Computed values

Crystal; Case; Functional; Remark; Result
the gas-phase reaction HfCpCl3 + Si(NH2)(OSiH3)3 → Hf(NHSi(OSiH3)3)CpCl2 + HCl; "second reactant: a molecular model of an amino group on oxide; surface modeled: silicon oxynitride"; ωB97M-V//ωB97X-D3(BJ); "not checked against measurements; the saddle lies below the separated products; another of the model's groups binds in the highest saddle, which may lie too low"; activation enthalpy at 298 K relative to the separated reactants on the singlet surface 25.9 kJ/mol
V(N(CH₃)₂)4 + SiH₄ → V(N(CH₃)₂)3(SiH₃) + HN(CH₃)₂ (silylation, gas phase); -; r2SCAN-D4//ωB97X-D3(BJ); not checked against measurements; enthalpy barrier at 298 K with respect to the free reactants on the doublet potential energy surface 123.8 kJ/mol
vapor-phase conversion of IrCl₃ into Ir(C₂H₅)Cl₃I via CH₃CH₂I oxidative addition; -; PBE0-D3(BJ)//ωB97X-D3(BJ); "the same calculation in ωB97M-V missed its lab check on activation energies; part of the path wasn't followed, so the barrier may be higher; strong spin-orbit coupling is left out; backside and radical paths weren't searched"; activation enthalpy at 298 K relative to the separated reactants on the singlet surface -30.2 kJ/mol
gas-phase reaction Al(CH3)3 + HOSiH2OSiH2OH → Al(OSiH2OSiH2OH)(CH3)2 + CH4; "path: direct proton transfer from the second OH; second reactant: a molecular model of a pair of neighbouring silanols; surface modeled: silica"; PBE0-D3(BJ)//ωB97X-D3(BJ); not checked against measurements; activation enthalpy at 298 K relative to the separated reactants on the singlet surface -41.4 kJ/mol
the gas-phase protolysis Ta(CH3O)4(OH) + H2O → Ta(CH3O)3(OH)2 + CH3OH; -; r2SCAN-D4//ωB97X-D3(BJ); "the same calculation in ωB97M-V missed its lab check on activation energies; the saddle lies below the separated products"; activation enthalpy at 298 K relative to the separated reactants on the singlet surface -24.6 kJ/mol
the gas-phase oxygen transfer NbHCp2 + N2O → NbH(O)Cp2 + N2; -; r2SCAN-D4//ωB97X-D3(BJ); "the same calculation in ωB97M-V missed its lab check on activation energies; a far lower saddle may exist"; activation enthalpy at 298 K relative to the separated reactants on the singlet surface -75.5 kJ/mol
the gas-phase ligand exchange WOF4 + SiH(CH3)3 → WH(O)F3 + SiF(CH3)3; -; PW6B95-D3(BJ)//ωB97X-D3(BJ); not checked against measurements; activation enthalpy at 298 K relative to the separated reactants on the singlet surface 49.5 kJ/mol
formation of BBr₂SiBrF₂ from BBr₃ and SiF₂ via gas-phase insertion; -; r2SCAN-D4//ωB97X-D3(BJ); the same calculation in ωB97M-V missed its lab check on activation energies; activation enthalpy at 298 K relative to the separated reactants on the singlet surface -3.9 kJ/mol